We ran r2SCAN on a random solid solution of Mn0.267Mo0.733B (space group Cmcm) and found that its cell volume per atom is 10.0 Å^3/atom.

When V_B migration in rhombohedral molybdenum diboride (path: the easiest) is calculated with r2SCAN on a learned potential's paths, the activation energy for migration is 1.06 eV.

When the hexagonal Zn6Sm2Ge3 (11-21) surface (space group P-62m) (top layer a half-occupied layer of Zn, then 4 Zn) is calculated with r2SCAN, the work function φ is 3.88 eV.

When an Al_Mg center in orthorhombic ordered Mg0.25Zn0.75O (space group Pmn2_1) (growth conditions most conducive to defect formation) is calculated with r2SCAN with HSE06 band edges, the formation energy (E_F = E_g/2) is -1.10 eV.

We ran r2SCAN with HSE06 band edges on a V_F center in orthorhombic cesium fluoborate (space group Pnma) (4c position, (x, y, z) = (0.4, 0.25, 0.84)) and found that its zero-phonon transition energy for hole capture by the q = 0 defect is 6.97 eV, its d_FC (hole capture, initial charge state 0) is 3.03 eV, its average phonon energy for hole capture in charge state 0 is 86 meV, its classical energy barrier for hole capture by multiphonon emission at charge 0 is 1.28 eV, its emission maximum assuming radiative hole capture by a center of charge 0 is 3.94 eV and its FWHM at 300 K of the luminescence from hole capture by a centre of charge 0 is 1.25 eV.

We ran HSE06 on P on Te's site next to a vacancy of Zn in ZnTe (space group F-43m) (remark: the host may rearrange around P_Te–v_Zn(+1); P_Te–v_Zn can rearrange into a lower defect; shallow levels aren't counted) and found that its most positive stable charge state is 1 e.

When monoclinic CrMnCl6 (space group C2) is calculated with HSE06, the theoretical monolayer band gap is 1.69 eV.

When S in dilute solid solution in orthorhombic In2PdSr (space group Cmcm) is calculated with r2SCAN (remark: it replaces In; with a chemical potential of -0.63 eV for the replaced atom), the enthalpy of solution from the pure element is -1.55 eV.

When the tetragonal Bi2Pt4Ti3Sb2 (101) surface (space group I-42m) (top layer Pt, then Sb) is calculated with r2SCAN, the work function φ is 4.42 eV.

When a H_i center in tetragonal Ti2Sm2O5S2 (space group I4/mmm) is calculated with HSE06 (remark: 4f levels left out), the E(+/0) - E_VBM is 1.98 eV and the E_CBM - E(+/0) is 0.00 eV.

We ran r2SCAN on a V_S^× center in shandite-type Sn2Ni3S2 (space group R-3m) (S-rich limit) and found that its E_form is 2.31 eV.

We ran r2SCAN+rVV10 with HSE06 band edges on a Si_N center in triclinic C28H16Cu2FeN12 (space group P-1) (2i Wyckoff site with reduced coordinates (0.12, 0.09, 0.86)) and found that its zero-phonon transition energy for hole capture by the q = -1 defect is 1.43 eV, its d_FC (hole capture, initial charge state -1) is 0.16 eV, its average phonon energy for hole capture in charge state -1 is 68 meV, its lower bound on the electron–phonon coupling strength (Huang–Rhys S) for hole capture at defect charge -1 is 2.3, its classical energy barrier for hole capture by multiphonon emission at charge -1 is 2.60 eV and its emission maximum assuming radiative hole capture by a center of charge -1 is 1.28 eV.

We ran r2SCAN on the orthorhombic AlSc5 (010) surface (space group Cmmm) (top layer ScAl, then Sc and, on the other side, top layer Sc, then Sc and Sc) and found that its mean surface energy γ is 1.25 J m⁻² and its isotropic part of the mean tensile surface stress is 0.9 N/m.

We ran r2SCAN+rVV10 on the monoclinic C6H8ClCuN2 (100) surface (space group C2/c) (top layer 2 H, then H) and found that its γ_surf is 0.13 J m⁻².

We ran r2SCAN on the (101) surface of Sc4TiN5 (space group I4/mmm) (ending in half a plane of Sc over N, Sc, N and Ti) and found that its work function φ is 2.57 eV.

We ran r2SCAN on the orthorhombic lanthanum gallium oxide (011) surface (space group Pnma) (top layer a half-occupied layer of O, then a half-occupied layer of Ga, a half-occupied layer of O and LaO) and found that its E_SS − E_V (filled surface states) is 0.55 eV, its empty surface state depth below E_C is 0.40 eV and its direction-averaged surface stress (tensile positive) is 0.9 N/m.

We ran r2SCAN+U on the orthorhombic divanadium trioxide (111) surface (space group Iba2) (top layer 3 O, then 2 O) and found that its E_SS − E_V (filled surface states) is 0.25 eV and its direction-averaged surface stress (tensile positive) is 2.3 N/m.

When the (331) surface of vacancy-ordered double perovskite cesium hexachloroplatinate(IV) (top layer 2 Cl, then CsCl, from the bulk band edges) is calculated with HSE06, the E_vac − E_VBM is 7.95 eV.

We ran HSE06 on a Pm_Hf center in monoclinic hafnium molybdate (space group C2/c) (remark: 4f levels left out) and found that its E(+/0) - E_VBM is 0.65 eV, its E_CBM - E(+/0) is 3.72 eV, its E(0/-) - E_VBM is 0.83 eV and its E_CBM - E(0/-) is 3.55 eV.

When the (010) surface of Sc5TiZn6 (space group Cmmm) (ending in Sc2Zn2 over ScTiZn2) is calculated with r2SCAN, the local moment on the titanium atoms nearest the surface is 1.17 Bohr magnetons.

When the O_i-P_Si associate in β-trisilicon tetranitride (space group P6_3/m) is calculated with HSE06, the magnetic moment (q = +1) is 0 Bohr magnetons, the magnetic moment (q = 0) is 1 Bohr magnetons and the magnetic moment (q = -1) is 0 Bohr magnetons.

We ran r2SCAN+rVV10 on the monoclinic KOH·4H2O (100) surface (space group P2_1/c) (top layer H, then OH2) and found that its γ_surf is 0.31 J m⁻².

We ran r2SCAN+U on a random solid solution of LaGa0.625Ti0.375O3 (space group Pnma) and found that its cell volume per atom is 12.1 Å^3/atom.

We ran HSE06 on the hexagonal GaYO3 (10-10) surface (space group P6_3cm) (top layer O, then YGaO, O and GaYO3, from the bulk band edges) and found that its E_vac − E_VBM is 6.55 eV.

We ran r2SCAN+U on a random solid solution of Mn0.25V0.75O2 (space group Pmma) and found that its ΔE_mix is -5.6 meV per atom, its alloy interaction parameter is -0.090 eV per shared site, its net spin moment m_s is 0.25 μB/atom, its crystal density is 4.79 g/cm3 and its excess volume relative to Vegard's law is -0.1 %.

When the orthorhombic SnTlPS4 (010) surface (space group Pna2_1) (top layer Tl (out of TlPS), then S, S, PS (out of TlPS), Sn, S, S, Sn, TlPS, S, S, S, S, TlPS and Sn, from the bulk band edges) is calculated with HSE06, the E_vac − E_VBM is 5.16 eV.

When vanadium incorporated on the Ge sublattice in KTP-type potassium germanyl phosphate (Wyckoff position 4a (0.13, 0.5, 0.56)) is calculated with r2SCAN with HSE06 band edges (remark: further charges may be stable), the number of singly occupied orbitals in the +1 charge state is 0.00, the number of singly occupied orbitals in the 0 charge state is 1 and the number of singly occupied orbitals in the -1 charge state is 2.

When a N_O center in monoclinic zinc oxysulphate (space group P2_1/m) (Wyckoff position 2e (0.13, 0.25, 0.01), at the chemical potential limit most favorable to the defect) is calculated with r2SCAN with HSE06 band edges, the formation energy in the 0 charge state with the Fermi level at the valence band maximum is 4.04 eV and the formation energy in the -1 charge state with the Fermi level at the valence band maximum is 5.99 eV.

When the double perovskite barium manganese tungstate (111) surface (top layer a half-occupied layer of Mn, then BaO3) is calculated with r2SCAN+U, the γ_surf is 1.05 J m⁻².

We ran r2SCAN+U on the (110) surface of YMn3Al4O12 (space group Im-3) (ending in 2 O over O, from the bulk band edges) and found that its E_vac − E_VBM is 7.50 eV.

When a N_O center in reidite (zirconium(IV) silicate) (space group I4_1/a) (growth conditions most conducive to defect formation) is calculated with r2SCAN with HSE06 band edges, the formation energy (E_F = E_g/2) is 1.81 eV.

We ran HSE06 on the Sn_Hf-Sn_Hf associate in monoclinic hafnium(IV) oxide (space group P2_1/c) (remark: shallow levels aren't counted) and found that its most positive stable charge state is 1 e.